Simulation summary

Calculations on SiO2 (P6322, no. 182) (+2.4% isotropic strain within the (0001) plane) with revPBE (remark: doubtful) yield a hole mass (harmonic mean over directions) of 1.597 m_e.

With DFT (PBE), we obtain for a 2D sheet of SnGeSe2 (in-plane εxx = εyy = +4.8%) a hole mass (harmonic mean over directions) of 0.596 m_e, an energy relative to the unstrained cell of 24.71 meV/atom and a mean in-plane stress, positive in tension of 1.587 N/m.

With DFT (PBE), we obtain for Cu2ScGaO4 (P-3m1, no. 164) (remark: doubtful) a hole mass (harmonic mean over directions) of 1.240 m_e.

Calculations on HfZr3O8 (R-3m, no. 166) with DFT (PBE) yield a hole mass (harmonic mean over directions) of 0.716 m_e.

Calculations on Na6CdBr8 (Fm-3m, no. 225) (with the lattice vectors of Na6CdCl8) with DFT (PBEsol) (remark: doubtful) yield a hole mass (harmonic mean over directions) of 1.327 m_e.

Calculations on In3Al2P3As2 (Cm, no. 8) with DFT (PBEsol) (remark: doubtful) yield a hole mass (harmonic mean over directions) of 0.179 m_e.

Calculations on ZrPtS4 (P2/m) (-4.5% biaxial strain in the (100) plane) with PBE+D3(BJ) (remark: doubtful: the gap is so narrow that the bands may be inverted) yield a hole mass (harmonic mean over directions) of 0.526 m_e.

Calculations on Y2Al3BN6 (Cm, no. 8) (with the lattice vectors of In2Al3BN6) with GLLB-SC (remark: doubtful) yield a hole mass (harmonic mean over directions) of 1.680 m_e.

With vdW-DF-cx, we obtain for Sn5Ge3O8 (P4mm, no. 99) (ordered P4mm structure with 50% unlike-atom pairs) a hole mass (harmonic mean over directions) of 2.575 m_e.

With GLLB-SC, we obtain for a sheet of Pt4SeS7 a hole mass (harmonic mean over directions) of 0.921 m_e.

With DFT (PBEsol), we obtain for Sc4Ga3BN8 (Pm, no. 6) a hole mass (harmonic mean over directions) of 2.553 m_e.

With DFT-LDA, we obtain for Al4PAs3 (Pmm2, no. 25) (remark: doubtful) a hole mass (harmonic mean over directions) of 0.262 m_e.

Calculations on TiSi2O6 (C2, no. 5) with rev-vdW-DF2 yield a hole mass (harmonic mean over directions) of 2.694 m_e.

With DFT (PBEsol), we obtain for Rb3Ge3Br2ClI6 (Cm, no. 8) (-0.75% isotropic strain within the (001) plane) a hole mass (harmonic mean over directions) of 0.076 m_e, an energy relative to the unstrained cell of 0.403 meV/atom and a mean in-plane stress, positive in tension of -0.192 GPa.

With GLLB-SC, we obtain for HfSi2O6 (C222, no. 21) (remark: doubtful) a hole mass (harmonic mean over directions) of 3.172 m_e.

Calculations on LuInGa2O6 (R3, no. 146) ((0001) plane strained biaxially by +1.6%, remaining dimensions unchanged) with DFT (PBEsol) (remark: doubtful) yield a hole mass (harmonic mean over directions) of 2.671 m_e.